Formula; System; Functional; Remark; Result
rutile TiO2 with 1 Zn for Ti and 1 W for Ti in 16 formula units; lowest arrangement found, stress-free, space group Fmm2; r²SCAN+rVV10; not checked against measurements; "share of O in the valence band edge 0.97; share of Ti in the conduction band edge 0.94; share of O in the conduction band edge 0.05"
B1 MgO in which 2 Mg atoms are replaced by Li and 2 O atoms by F, in 16 formula units; lowest arrangement found, stress-free, space group Fmmm; r²SCAN+rVV10; not checked against measurements; "share of O in the valence band edge 0.97; share of Mg in the conduction band edge 0.45; share of O in the conduction band edge 0.43; share of F in the conduction band edge 0.06; share of Li in the conduction band edge 0.06"
a (001) superlattice of perovskite SrTiO3 and CaTiO3; 3 and 1 cation planes in turn, stress-free, space group Pmc21; r²SCAN+rVV10; not checked against measurements; "share of O in the valence band edge 0.98; share of Ti in the conduction band edge 0.95"
Ruddlesden-Popper Sr5Ti4O13 with 1 Pb for Sr in 2 formula units; stress-free, space group P1; r²SCAN+rVV10; not checked against measurements; "share of O in the valence band edge 0.63; share of Pb in the valence band edge 0.32; share of Ti in the conduction band edge 0.95"